First-principles data

1. Hg<sub>2</sub>Cd<sub>3</sub>S<sub>4</sub>Se (R3m): r2SCAN volume 26 Å³ per atom
2. Ca2Ir2ZnSi (P4mm): PBEsol volume 20 Å³ per atom